Calculated properties

* orthorhombic ZnHoCsTe$_3$ (Cmcm, no. 63): DFT-HSE06 (remark: 4f levels left out) theoretical band gap 2.07 eV; vs lab value: band gap = 2.12 eV (orthorhombic, approximate)